DFT results

formula & space group & system & method & electronic DOS in a window of about ±0.4 eV centered on the Fermi energy [states/eV per atom] & strain energy [meV atom⁻¹] & ⟨σ$_∥$⟩ (tension positive) [GPa] \\
\hline
Ga$_6$AlAsSb$_6$ & R3m, No. 160 & -1% isotropic strain within the (0001) plane & r2SCAN & 0.040 & 2.388 & -1.320 \\